Na3In2GaO6 (C2/m) was studied in DFT-PBEsol, where its mean atomic volume equals 12.0 Å³ per atom.

ZrRuPtZn (Pmmm) was studied in DFT-HSE06, where its mean atomic volume equals 15.5 Å³ per atom.

In5AlAs2Sb4 (P3m1) (-2% biaxial strain in the (0001) plane) was studied in DFT-r2SCAN, where its mean atomic volume equals 31.0 Å³ per atom.

ordered Si2.5Ge0.5P4 (R-3m, no. 166) was studied in WC, where its mean atomic volume equals 17.5 Å³ per atom.

Within r²SCAN+rVV10, YMnPb (P63/mmc) is found to have a mean atomic volume of 23.4 Å³ per atom.

Within SevenNet-0 (machine-learned potential), Ca4TeSF4 (C2/m, no. 12) is found to have a mean atomic volume of 19.7 Å³ per atom.

Within HSE12s, TaNbSi2C4 (P3m1, no. 156) is found to have a mean atomic volume of 12.1 Å³ per atom.

Within BEEF-vdW, Ni2AuCd (P4/mmm, no. 123) (-1% uniaxial deformation along [100]) is found to have a mean atomic volume of 15.1 Å³ per atom.

WMoTe4 (P-6m2) was studied in rVV10, where its mean atomic volume equals 26.7 Å³ per atom.

In2Al3As3P2 (R3m, no. 160) (at a pressure of 1.5 GPa) was studied in PET-OMAD-S (machine-learned potential), where its mean atomic volume equals 23.4 Å³ per atom.

MgSc3FeCo (I4/mmm, no. 139) was studied in r²SCAN+rVV10 (remark: doubtful: the cells may be in different spin or electronic states, so their differences needn't come from the stated change), where its mean atomic volume equals 17.6 Å³ per atom.

Within DFT-PBEsol, LiBa2AgAs2 (P-6m2, no. 187) is found to have a mean atomic volume of 26.6 Å³ per atom.